Computed values

| compound | method | remark | harmonic heat capacity (100 K) [J/(g K)] | harmonic heat capacity (150 K) [J/(g K)] | harmonic heat capacity (200 K) [J/(g K)] | harmonic heat capacity (250 K) [J/(g K)] | harmonic heat capacity (300 K) [J/(g K)] | harmonic heat capacity (400 K) [J/(g K)] |
|---|---|---|---|---|---|---|---|---|
| melt-quenched amorphous Ge<sub>40</sub>Te<sub>21</sub>Se<sub>18</sub>S<sub>21</sub> (at.%) | r²SCAN+rVV10 | a learned potential made the glass | 0.216 | 0.261 | 0.284 | 0.297 | 0.305 | 0.313 |